{"formula": "a-SiO2 slab with 4.1 surface OH per nm²", "case": "reaction O-H* + Ru(tmm)(CO)3 → O-Ru(CO)3(tmm·H)* (Ru(tmm)(CO)3 = tricarbonyl(trimethylenemethane)ruthenium) at a full inhibitor layer of (tert-butyl)(dimethylamino)dimethylsilane (bound by SiMe2(tBu)(NMe2) + H* → SiC6H15* + C2H7N; 2.1 per nm²), A = 1.45 nm², P = 10 Pa", "xc": "transition-state theory on optB88-vdW//r2SCAN+rVV10", "remark": "not checked against measurements; from a constrained structure, not a true saddle; one patch of a glass that a learned potential made; the slab has a lower form; with estimated vibrations", "Arrhenius activation energy at 250 °C, relative to the adsorbed state [eV]": 1.64, "log10 of the forward rate constant from the adsorbed state (s⁻¹) at 250 °C": -3.9, "log10 of the rate constant of the reverse reaction in s⁻¹ at 250 °C": 6.2, "log10 of the forward rate per site in s⁻¹ at 250 °C, ignoring the reverse reaction": -9.6}